Computed values

| Formula | Space group | System | Method | Result |
|---|---|---|---|---|
| zinc oxide | Cmmm | (100) surface plane | r²SCAN | surface energy 0.66 J/m² |
| thallium gallium diselenide | I4/mcm | - | r2SCAN+rVV10 | bulk modulus 35 GPa |